Calculated properties

We ran r2SCAN on MgSTe₂Zn₂ [#44] and found that its cell parameter a is 4.218 Å, its unit-cell edge length b is 4.262 Å, its lattice constant c is 17.81 Å, its ρ is 4.588 g/cc, its mean nearest-neighbor separation is 2.537 Å and its average distance between Te and its 4 nearest neighbours is 2.659 Å.
When Hf₂N [#58] is calculated with PBEsol, the cell parameter a is 5.164 Å, the unit-cell edge length b is 5.439 Å, the lattice constant c is 3.212 Å, the ρ is 13.66 g/cc and the mean nearest-neighbor separation is 2.221 Å.
We ran PBEsol on BiLuO₄ [#13] and found that its cell parameter a is 5.175 Å, its unit-cell edge length b is 5.390 Å, its lattice constant c is 5.386 Å, its ρ is 9.907 g/cc, its mean nearest-neighbor separation is 2.096 Å and its lattice angle β of the conventional cell is 91.63 deg.
When CoNi5 [P4/mmm] (+0.8% uniaxial strain along [110]) is calculated with r2SCAN, the cell parameter a is 2.458 Å, the lattice constant c is 10.50 Å, the ρ is 9.225 g/cc, the mean nearest-neighbor separation is 2.453 Å, the shortest Ni–neighbor distance in the first coordination shell is 2.447 Å and the maximum first-shell Ni–neighbour separation r_max is 2.481 Å.
When O₂Si [#14] is calculated with r2SCAN, the cell parameter a is 8.498 Å, the unit-cell edge length b is 4.950 Å, the lattice constant c is 9.820 Å, the ρ is 2.333 g/cc, the mean nearest-neighbor separation is 1.611 Å and the lattice angle β of the conventional cell is 124.1 deg. As measured, O2Si (amorphous, fused quartz fiber) has a density of 2.2 g/cm³.
We ran r2SCAN on GaLiO₂ [#122] and found that its cell parameter a is 4.448 Å, its lattice constant c is 8.698 Å, its ρ is 4.195 g/cc and its mean nearest-neighbor separation is 1.886 Å. In experiments on GaLiO2 (orthorhombic, point group mm2, Pna21), the density is 4.187 g/cm³ (single crystal).
When Rb2CrF5 [P4/mmm] is calculated with HSE06, the cell parameter a is 6.323 Å, the lattice constant c is 3.885 Å, the ρ is 3.399 g/cc, the mean nearest-neighbor separation is 2.171 Å, the shortest F–neighbor distance in the first coordination shell is 1.893 Å and the maximum first-shell F–neighbour separation r_max is 1.943 Å.
When In3Ga2Sb5 [Cm] is calculated with r2SCAN, the cell parameter a is 14.98 Å, the unit-cell edge length b is 4.515 Å, the lattice constant c is 11.05 Å, the ρ is 5.576 g/cc, the mean nearest-neighbor separation is 2.710 Å and the lattice angle β of the conventional cell is 119.5 deg.
When Al₂CdSeTe₃ [#1] (+3% uniaxial strain along [010]) is calculated with r2SCAN, the cell parameter a is 6.103 Å, the unit-cell edge length b is 6.363 Å, the lattice constant c is 7.167 Å, the ρ is 4.703 g/cc, the mean nearest-neighbor separation is 2.552 Å and the shortest Te–neighbor distance in the first coordination shell is 2.631 Å.
When BiCaMg [#139] is calculated with r2SCAN, the cell parameter a is 4.542 Å, the lattice constant c is 16.41 Å, the ρ is 5.364 g/cc and the mean nearest-neighbor separation is 3.190 Å.
When K₂SbTe₄Y [#10] is calculated with r2SCAN, the cell parameter a is 7.826 Å, the unit-cell edge length b is 4.490 Å, the lattice constant c is 8.562 Å, the ρ is 4.625 g/cc, the mean nearest-neighbor separation is 3.208 Å and the lattice angle β of the conventional cell is 107.5 deg.
When InKS [#63] is calculated with r2SCAN, the cell parameter a is 3.956 Å, the unit-cell edge length b is 14.89 Å, the lattice constant c is 6.060 Å, the ρ is 3.461 g/cc and the mean nearest-neighbor separation is 2.759 Å.